Within ωB97X-D3(BJ), gaseous SnEt3Cl⁻ (doublet, anion of: chlorotriethyltin) is found to have a largest C–Sn–Cl bond angle of 164 °.